We ran r2SCAN+rVV10 on rescaled PBEsol geometries on atomic sulfur adsorbed on the (111) surface of cubic copper (space group Fm-3m) (unreconstructed, with the A step (close-packed, with a square microfacet), on the vicinal (557) surface with terraces 12.4 Å wide, one S per 7.6 Å of step) (remark: not checked against measurements) and found that its step binding energy (most stable step site vs. most stable terrace site, positive if the step is favored) is 0.49 eV, its ΔE_step per unit step length (S, terrace → step) is -64 meV/Å, its log₁₀ of the step/terrace Boltzmann population ratio per site at 25 °C (lowest-energy site of each, dilute limit) is 8.2, its log₁₀ of the step/terrace Boltzmann population ratio per site at 200 °C (lowest-energy site of each, dilute limit) is 5.2 and its log₁₀ of the step/terrace Boltzmann population ratio per site at 400 °C (lowest-energy site of each, dilute limit) is 3.6.